Computed values

Formula, Symmetry, Case, Method, Result
B₄CrNb, "P6/mmm, no. 191", NSP calculation, DFT (r2SCAN), heat of formation -0.5 eV per atom
ZrTiSe4S2, Pm, -, hybrid DFT (HSE06), theoretical lowest direct bandgap 0.87 eV